Simulation summary

crystal; space group; system; theory; electron work function [eV]
CuAl; P2/m; (20-1) surface; DFT-r2SCAN; 4.33
VSb2I2; R-3m; (0001) facet; r2SCAN+rVV10; 3.76
La12RuIr6; R-3; (0001) facet; DFT-r2SCAN; 2.41
HfZr4Ge3; I4/mcm; (321) facet; DFT-r2SCAN; 3.69
Pt4CuAg3; P2/m; (111) facet; r2SCAN+rVV10; 5.10
Sc5Hf2Ta3Os10; R-3m; (11-26) facet; DFT-r2SCAN; 3.95
NaCl-type LaO; -; (311) facet; r2SCAN+rVV10; 2.54
Pr2Ru3Ge5; P4/mnc; (101) facet; DFT-r2SCAN; 3.52
Pt2CuB; Pnma; (100) facet; DFT-r2SCAN; 5.23
ScTa3N4; P-3m1; (10-10) facet; DFT-r2SCAN; 3.34
Tm3Pt2Ga9; Immm; (001) facet; DFT-r2SCAN; 3.82
LaWB4; Cmmm; (130) facet; r2SCAN+rVV10; 3.86
YBi2O6; I4/mmm; (103) facet; r2SCAN+rVV10; 6.36
ScFe3Si2; P6/mmm; (20-21) facet; DFT-r2SCAN; 4.04
TaNi5PdTe2; C2/m; (100) facet, no spin; DFT-r2SCAN; 4.07
Y6Zr3N8F2; R-3m; (0001) facet; r2SCAN+rVV10; 2.77
W4CoNiB4; Pmmm; (211) surface, no spin; DFT-r2SCAN; 5.01
Pd2AuHg; P4/mmm; (211) surface; DFT-r2SCAN; 4.87
Ti6N7; P-3m1; (0001) surface; r2SCAN+rVV10; 6.92
Zr2TaSi; P42/n; (210) facet; DFT-r2SCAN; 3.51
Ti3Mo2B4C4; R-3m; (0001) surface; DFT-PBEsol; 6.29
Sr2Pd6Si; R-3m; (11-23) surface; DFT-r2SCAN; 3.46
NiCuSn2; P-3m1; (01-12) surface, no spin; DFT-r2SCAN; 4.55
MgRhSn2; Cmcm; (112) facet; DFT-r2SCAN; 4.26